gaseous Hf(OSiF(OSiH3)2)Cl3 / ωB97X-D3(BJ) / molecular dipole moment: 1.37 D
AlAs, Si substitutional on As (Si<sub>As</sub>), charge -1, no free-carrier scattering, 1e20 defects/cm³ / HSE06 (partly with r2SCAN force constants) + T-matrix and Boltzmann transport (remark: the same calculation in r2SCAN missed its lab check on dopants that give free carriers; the defect's scattering is probably a little low) / mode-averaged phonon-defect scattering rate at ν = 0.5 THz: 0.0074 ns⁻¹ / mode-averaged phonon-defect scattering rate at ν = 1 THz: 0.12 ns⁻¹ / mode-averaged phonon-defect scattering rate at ν = 1.5 THz: 0.64 ns⁻¹ / mode-averaged phonon-defect scattering rate at ν = 2 THz: 2.2 ns⁻¹ / mode-averaged phonon-defect scattering rate at ν = 3 THz: 17 ns⁻¹ / mode-averaged phonon-defect scattering rate at ν = 4 THz: 29 ns⁻¹
hydrolysis of Si(NH<sub>2</sub>)<sub>2</sub>(OH)-OSiH<sub>3</sub> (a SiON cluster model) at the Si-O bond by liquid water, 3 further explicit waters, in pure water, associative path / LC-ωPBE-D3(BJ)/SMD//B3LYP-D4 (remark: this method missed its lab check; probably overstates the barrier, as another protonated group would leave first) / activation free energy at 25 °C (largest rise from the reactants or any earlier minimum, on or off the pathway): 72.0 kJ mol⁻¹ / log10 of the pseudo-first-order Eyring rate constant per bond in s⁻¹ at 25 °C in pure water: 0.2
the second intermediate in the aqueous cleavage of the Si-N bond of SiF3-NHSiH3 (a cluster model of silicon nitride) by HF2⁻ with NH4⁺, 3 further explicit waters, etchant at 1 mol/L, its parts already together, associative path; at this point: adduct / B3LYP-D4/C-PCM / Si–N(leaving group) distance: 1.818 angstrom